Computed values

formula	system	functional	remark	k<sub>B</sub> T² d ln k/dT for the reaction from the adsorbed state at 250 °C [eV]	log10(k/s⁻¹) from the adsorbed state at 250 °C	log k<sub>b</sub> (base 10, backward reaction, s⁻¹) at 250 °C	log10 of the reaction probability at 250 °C
amorphous SiO2 with 4.1 OH per nm²	reaction O-H* + Si3H8 → O-SiH(SiH3)2* + H2, 1.45 nm² cell, gas at 10 Pa	transition-state theory on HSE06-D3(BJ)//r2SCAN+rVV10	r2SCAN+rVV10 missed its lab check on sticking probabilities; one patch of a glass that a learned potential made; the slab has a lower form	1.58	-3.5	-9.6	-13.6